Simulation summary

Formula; Case; Method; Spin-up minus spin-down electron count in the atom's Voronoi cell [electrons]
baddeleyite-type HfO2; lutetium replacing hafnium neighboring tantalum replacing hafnium, charge -1, spin 1/2, about C1 symmetry, nucleus: Lu with 7 O at 2.15 to 2.35 Å, part of the defect, 3.3 Å from the atom with the most spin; HSE06; 0.001